First-principles data

Crystal & Symmetry & System & Theory & Result \\
\hline
TiAg & P4/nmm, tetragonal & on the lattice of TiCu & r²SCAN+rVV10 & density of states within about 0.2 eV of the Fermi energy 0.434 states/eV per atom; average electron speed at the Fermi level 4.957 10⁵ m/s \\
Pb2HfRuO6 & C2/m, monoclinic & - & TPSS & density of states within about 0.2 eV of the Fermi energy 0.286 states/eV per atom; spin polarisation in the vicinity of the Fermi level -99.11 %; maximum local spin moment 1.369 μB \\
Y4Te3 & R-3m, rhombohedral & - & rVV10 & density of states within about 0.2 eV of the Fermi energy 0.697 states/eV per atom \\
Al2Cu & P4/mmm & - & revPBE & density of states within about 0.2 eV of the Fermi energy 0.305 states/eV per atom \\
Ta2V2TiC5 & I4/mmm & - & r²SCAN & density of states within about 0.2 eV of the Fermi energy 0.482 states/eV per atom \\
AgCuSn & I4/mmm & +2.4% uniaxial strain along [110] & GGA-PBE & density of states within about 0.2 eV of the Fermi energy 0.329 states/eV per atom; energy difference ΔE with respect to the unstrained lattice 1.937 meV atom⁻¹; axial stress under uniaxial loading (tensile positive) 1.309 GPa \\
ZrTa2 & Fd-3m, cubic & - & AM05 & density of states within about 0.2 eV of the Fermi energy 1.923 states/eV per atom \\
PtPdGeSi & P21/m & - & GGA-PBEsol & density of states within about 0.2 eV of the Fermi energy 0.279 states/eV per atom \\